{"compound": "Ir(MeCp) adsorbed on Ir(111) precovered with 5.0 O per nm²", "system": "in-plane cell area 1.61 nm²", "method": "rev-vdW-DF2", "net Bader charge of the adsorbate [e]": 0.44, "adsorption-induced work function change [eV]": -1.07, "wavenumber of the stiffest harmonic adsorbate mode [cm^-1]": 3154}
{"compound": "amorphous InGaZnO_x (In/Ga/Zn molar ratio 2/1/1)", "system": "Ga atom (bonded to 4 O; 2.68 Å from the defect) at an O vacancy holding one H (charge -1; as H on metal; the missing O was bonded to 1 In and 2 Ga; nearest metals Ga at 1.8 Å, In at 2.1 Å, Ga at 2.7 Å, In at 3.2 Å and Zn at 3.3 Å)", "method": "r2SCAN", "remark": "such values missed their lab check; a learned potential made the glass; it may ionize in a larger cell; metals trap two of the electrons, and in HSE06 such forms are almost never as stable as charge +1; includes a lasting rearrangement of the glass", "⁷¹Ga quadrupolar coupling constant C_Q [MHz]": 23.6, "electric-field-gradient (EFG) asymmetry η": 0.40}
{"compound": "amorphous InGaZnO_x (In/Ga/Zn molar ratio 1/1/4)", "system": "In atom (bonded to 5 O at 2.07 to 2.21 Å), defect-free quenched configuration #2", "method": "r²SCAN with semicore states", "remark": "such values missed their lab check, which had only other elements; a learned potential made the glass", "¹¹⁵In C_Q [MHz]": -242}
{"compound": "diamond cubic Si", "space_group": "Fd-3m", "system": "B on Si's site next to S on Si's site, charge 0, spin 1/2, about C3v symmetry, nucleus: S with 3 Si at 2.32 to 2.33 Å, part of the defect, 3.06 Å from the atom with the most spin", "method": "DD-PBE0 on HSE06 geometries", "remark": "probably depends on the cell's size; the isotropic part lacks core polarization", "A_iso(³³S) [MHz]": 144, "b(³³S) [A∥ = a + 2b] [MHz]": -0.41}
{"compound": "intermetallic LuNi4Sn", "space_group": "F-43m", "system": "r²SCAN geometry", "method": "r²SCAN with spin–orbit coupling + Boltzmann transport with a constant mean free path", "remark": "the same calculation in r2SCAN missed its lab check", "Hall carrier concentration n_H at 295 K (from the magnitude of the mean R_H) [×10²² cm⁻³]": 7.52, "Hall mobility per nm of mean free path at 295 K [cm²/Vs]": 0.521}
{"compound": "N vacancy with added O near the interface of Al2O3 on GaN(0001)", "system": "1.5 Å deep in GaN, interface 1, Ga-face (0001) GaN/Al2O3", "method": "HSE06", "remark": "one site in one model; a metastable level; this method missed its lab check", "0/-1 trap level above the GaN valence band edge [eV]": 2.85}
{"compound": "otherwise H-covered Si(001)-2×1", "system": "reaction I* + H* → HI(g) (recombinative desorption) at the two atoms of one dimer (Ge-I and Ge-H), 2.36 nm² cell", "method": "HSE06-D3(BJ)//r²SCAN+rVV10", "remark": "not checked against measurements; a structure isn't fully relaxed", "E_rxn, adsorbed final state, no desorption [eV]": 2.45, "energy required to desorb the gaseous product [eV]": 0.16}
{"compound": "free-standing 1T-PtS2 monolayer with As at the S site", "method": "HSE06", "remark": "a hybrid suits the metal reservoir poorly; not checked against measurements", "formation energy of the neutral defect relative to solid As and α-S [eV]": 1.28}
{"compound": "amorphous indium gallium zinc oxide (In:Ga:Zn = 2:1:2 in atomic ratio) with interstitial chlorine", "system": "site mean, E_F set to the CBM, μ = ½E(Cl2)", "method": "HSE06 (relaxed in HSE06)", "remark": "a learned potential made the glass; not checked against measurements", "formation energy in charge state -1 [eV]": -0.64}
{"compound": "symmetric Σ5 [001] tilt grain boundary on the (310) plane of CsCl-type RuAl containing Mn in place of Ru", "system": "areal solute density 1.18 atoms/nm²", "method": "LDA", "manganese solute magnetic moment [μ_B]": 3.12}
{"compound": "Gd-doped wurtzite AlN with Gd on 25% of cation sites", "system": "σ = 0, monodomain, single SQS configuration, Al36Gd12N48", "method": "PBEsol", "remark": "not checked against measurements", "stiffness matrix element C11 [GPa]": 263, "stiffness matrix element C12 [GPa]": 126, "stiffness matrix element C13 [GPa]": 114, "stiffness matrix element C33 [GPa]": 250, "stiffness matrix element C44 [GPa]": 75}
{"compound": "wz-AlN:Zn,Si with 8.33% Zn and 8.33% Si as percentages of all cation sites", "system": "(0001) film, -1% biaxial strain, one Al40Zn4Si4N48 SQS, single-domain", "method": "PBEsol", "remark": "not checked against measurements", "e33 [C/m2]": 1.29, "e31 [C/m2]": -0.68, "e15 [C/m2]": -0.41, "effective piezoelectric stress coefficient e31,f of a clamped film [C/m2]": -1.05}
{"compound": "extra copper atom in CH2-bridged organosilicate glass (SiCOH) with a CH2 bridge fraction of 0.25", "system": "q = +2, average of the lowest-energy sites of the cells", "method": "r2SCAN", "remark": "the glass is a bond-switching model; an electronic state is unsure", "Bader partial charge of copper [e]": 1.17, "net spin moment [μ_B]": 1}
{"compound": "gaseous tetrakis(dimethylamino)germane (Ge(NMe2)4)", "system": "N atom (bonded to 2 C and Ge; one of 4 alike), isolated molecule", "method": "r²SCAN on r²SCAN+rVV10 geometries", "atoms-in-molecules (AIM) charge on N in the ground state [e]": -1.30, "net Bader charge of the core-ionized nitrogen atom, core-hole charge included [e]": -1.19}
{"compound": "gaseous CuCl(PF3)", "system": "name: chloro(trifluorophosphine)copper", "method": "binary-encounter-Bethe (BEB) theory on Hartree-Fock orbitals with an ωB97M-V threshold", "remark": "not checked against measurements; Hartree-Fock's electronic state may differ from DFT's", "σ_max (total electron-impact ionization) [Å²]": 10.8, "electron energy at the peak of the ionisation cross section [eV]": 102}
{"compound": "amorphous form of InGaZnO4", "system": "Zn atom (bonded to 5 O; to 4 O without the defect; 3.68 Å from the defect) at interstitial H (charge -1; as a hydroxyl; nearest metals Zn at 2.4 Å, Ga at 2.5 Å, Ga at 2.7 Å, Zn at 2.9 Å and Zn at 2.9 Å)", "method": "r2SCAN", "remark": "such values missed their lab check; a learned potential made the glass; it may ionize in a larger cell; metals trap two of the electrons, and in HSE06 such forms are almost never as stable as charge +1; the sign means little, as η is near 1", "⁶⁷Zn quadrupolar coupling constant C_Q [MHz]": -22.2, "electric-field-gradient (EFG) asymmetry η": 0.94}
{"compound": "Ruddlesden-Popper phase Ca2TiO4", "system": "stress-free, space group Pbca, the ideal Ruddlesden-Popper cell's axes a ≤ b", "method": "PBEsol", "remark": "not checked against measurements", "avg. ∠M–X–M (X = anion linking MX₆ octahedra) [°]": 157.0, "max. cell-angle deviation from 90° [°]": 0.1}
{"compound": "TS for the gas-phase reaction of H2O with cyclo[OSiH2OSiH2] to give HOSiH2OSiH2OH", "system": "singlet path; second reactant: a molecular model of a siloxane ring of two Si; surface modeled: silica", "method": "ωB97X-D3(BJ)", "bond-breaking H···O distance [Å]": 1.08, "Mayer bond index of the breaking H···O bond": 0.68, "bond-breaking Si···O distance [Å]": 2.00, "Mayer bond index of the breaking Si···O bond": 0.59, "length of the forming H–O bond [Å]": 1.39, "Mayer bond index for the forming H-O bond": 0.27}
{"compound": "180° domain wall on (010) in polar orthorhombic (Pca21) Hf0.929La0.036Ta0.036O2", "system": "tetragonal distortion pattern reversed across the wall, polar layers aligned, Pbca-like at the wall, single random configuration of 168 sites", "method": "r²SCAN on r²SCAN+rVV10 geometries", "remark": "not checked against measurements", "DW energy [mJ/m²]": -45}
{"compound": "tetragonal (P42/nmc) Hf0.5Zr0.5O2 with Si on 9.38% of the cation sites", "system": "stress-free, one quasi-random Zr15Hf14Si3O64 cell", "method": "LDA", "remark": "not checked against measurements; the tetragonal cell is distorted, and is tetragonal only on average; the cell is held, and may deform if free", "average ion-clamped dielectric constant ε_∞": 5.18}
{"compound": "4H-silicon carbide", "space_group": "P6_3mc", "system": "defect pair of interstitial H and interstitial O, 4H polytype, charge 0, spin 1/2, about C1 symmetry, nucleus: Si with 4 C at 1.87 to 1.90 Å, 2.75 Å from the atom with the most spin", "method": "PBEsol on HSE06 geometries", "remark": "this charge is never the stable one", "atomic spin population (Voronoi partitioning) [electrons]": 0.051}
{"compound": "bare TiN(100) versus amorphous SiO2 with 4.1 OH per nm²", "system": "initial uptake of bis(ethylbenzene)molybdenum after the inhibitor pyridine (100 Pa; a layer with a one-molecule gap in each cell wherever it stays), precursor at 10 Pa", "method": "transition-state theory on rev-vdW-DF2//r²SCAN+rVV10 (no better than guessing on published processes)", "remark": "this method missed its lab check on sticking probabilities; first steps on ideal surfaces, not a film's selectivity; one patch of a glass that a learned potential made; the limits are for a further step that takes 1 s or no time; the slab has a lower form; this approach missed its lab check on selectivity; uptake on SiO2 is rough; uptake on TiN(100) is rough", "lower limit of log10(uptake rate on TiN(100) / uptake rate on SiO2) at 150 °C": -17.0, "lower limit of log10(uptake rate on TiN(100) / uptake rate on SiO2) at 250 °C": -13.8, "lower limit of log10(uptake rate on TiN(100) / uptake rate on SiO2) at 350 °C": -11.5, "upper bound of the log10 uptake-rate ratio of TiN(100) to SiO2 at 150 °C": -14.7, "upper bound of the log10 uptake-rate ratio of TiN(100) to SiO2 at 250 °C": -9.2, "upper bound of the log10 uptake-rate ratio of TiN(100) to SiO2 at 350 °C": -5.5}
{"compound": "trimolybdenum silicide (Mo3Si)", "space_group": "Pm-3n", "system": "Ni-for-Mo substitution", "method": "r²SCAN + defect scattering theory", "remark": "not checked against measurements", "residual resistivity per atomic percent in the dilute limit [μΩ cm per at.%]": 25.4}
{"compound": "amorphous SiO2 surface with an OH density of 4.1 nm⁻²", "system": "H2O adsorbed on a full inhibitor layer of 1,2,4-triazole (bound by triazole + OH* → C2H2N3* + H2O; 3.4 per nm²), at a gas pressure of 10 Pa, in a 1.45 nm² simulation cell", "method": "transition-state theory on ωB97M-V//r²SCAN+rVV10", "remark": "r2SCAN+rVV10 missed its lab check on layers' densities and losses; one patch of a glass that a learned potential made; the slab has a lower form", "log10 of the fractional coverage of physisorbed or chemisorbed intact molecules in equilibrium with the gas at 250 °C, not counting reactions": -7.7}
{"compound": "antipolar orthorhombic (Pbca) Hf0.5Zr0.5O2", "system": "stress-free, one quasi-random Hf16Zr16O64 cell", "method": "r²SCAN+rVV10", "remark": "not checked against measurements", "ΔE relative to the polar Pca2_1 phase [meV per formula unit]": -16.8}
{"compound": "interstitial O at the coincidence interface of Si-terminated NiSi2(111) with Si-terminated 3C-SiC(111)", "system": "one solute atom per 1.13 nm², matched at 9:13 surface cells, rotated by 13.9°, SiC strained by 2.9% and 2.9%", "method": "r2SCAN", "remark": "not checked against measurements; an idealized interface, with no sites tried inside the SiC; the conductor would break within itself first", "bulk-to-free-surface segregation energy of an interstitial solute, bulk NiSi2 to NiSi2 fracture surface (negative ⇒ segregation favoured) [eV]": -1.42}
{"compound": "a single Ru adatom on Cu(100) under 3% of biaxial tension", "method": "r²SCAN+rVV10", "remark": "the adatom is metastable, as it's lower once it enters or rearranges the surface", "nearest-neighbor Cu distance at the lowest-energy site [Å]": 2.43, "h_ad at the global-minimum site (zero at the clean surface's outermost atom) [Å]": 1.50, "Bader charge q in the most favorable site [e]": -0.04, "adatom spin moment magnitude (Hirshfeld) at the preferred adsorption site [μ_B]": 2.24}
{"compound": "unsupported 8-cation-layer (101) slab cleaved from ferroelectric o-ZrO2 (Pca21)", "system": "[001] polar axis, 1×2 in-plane cell, 3 F⁻ per 74 Å² cell added to the positive side, each paired with one F replacing O on the negative side", "method": "r²SCAN+rVV10", "remark": "not checked against measurements", "mean bond length of oxygen with 3 cation neighbours on the negatively polarised face [Å]": 2.15, "Bader charge averaged over O atoms bound to 3 cations on the face with negative polarization charge [e]": -1.32}
{"compound": "ScAu", "space_group": "Pm-3m", "method": "r2SCAN", "remark": "the lattice has imaginary phonons at 295 K in one or more functionals", "unit cell dimension a [Å]": 3.384, "observed": "a = 3.37 Å (CsCl type, 298 K)"}
{"compound": "fluorinated silicate glass (SiOF) containing 7 at.% F (Si36F8O68 cell)", "system": "reaction Si-O + NH3 → Si-NH2 + H-O of one molecule with one Si-O bond, scission of a representative 1.62 Å bond, with 4 O around the attacked silicon and 2 Si subtending 142° at the leaving oxygen", "method": "r²SCAN+rVV10", "remark": "the glass is a bond-switching model; other bonds change too", "ZPE correction to the energy of the reactant complex (relative to the isolated molecule and pristine glass) [eV]": 0.16}
{"compound": "cleavage of the HfCl2(NSi2H6)–Cl bond in gas-phase HfCl3(NSi2H6)", "method": "PBE0-D3(BJ)//ωB97X-D3(BJ)", "remark": "not checked against measurements", "bond dissociation energy (BDE) at 0 K [eV]": 5.23}
{"compound": "polar dissociation of an isolated TeO2F molecule to TeOF⁺ and O⁻ by electron impact", "method": "r²SCAN-D4//ωB97X-D3(BJ)", "remark": "not checked against measurements", "thermodynamic threshold energy at 0 K [eV]": 10.64}